First-principles data

HSE06-D3(BJ)//r2SCAN+rVV10 run on otherwise clean Si(001)-2×1, with its top layer of Ge, reaction AsH* → As* + H* (decomposition of an adsorbed fragment; the group's H moves to a surface Ge atom that is two bonds from its site) bridging the two atoms of one dimer (Ge and Ge), 2.36 nm² cell (remark: its k-points omit Γ, so the gap may be too wide; the path was followed in a higher electronic state) finished: computed energy gap of the thin slab including surface states with the products bound to the surface = 0.90 eV
HSE06-D3(BJ)//r2SCAN+rVV10 run on α-cristobalite SiO2(101) with 4.9 single silanols per nm², reaction O-Zr(NEtMe)3* → O-Zr(NEtMe)(NMeCHMe)* + HNEtMe (hydrogen transfer between ligands; following O-H* + Zr(NEtMe)4 → O-Zr(NEtMe)3* + HNEtMe; the grafted Zr is bonded to one O and one OH of the surface), 1.63 nm² cell finished: computed thin-slab band gap including surface states before the reaction = 4.35 eV, energy of the slab's highest occupied state with respect to vacuum prior to reaction = -5.37 eV, pre-reaction slab LUMO (vs. vacuum) = -1.02 eV, computed gap between the highest occupied and lowest unoccupied levels of the thin slab at the transition state (surface states included) = 3.89 eV